Calculated properties

α-quartz SiO2(0001) with 9.7 geminal silanols per nm², reaction O-H* + HfCl4 → O-HfCl3* + HCl (first ligand exchange), 1.44 nm² slab cell
functional: r2SCAN+rVV10
r(Hf-O), bond formed, in the product geometry: 1.94 Å